First-principles data

Task: estimate the r2SCAN+D3(BJ) result for a neutral Ti vacancy (4-fold site) in Ti3SiO8 [Cm] (36-atom cell).
Answer: net spin moment of the cell 4 μB and largest spin moment on one atom 1.253 μB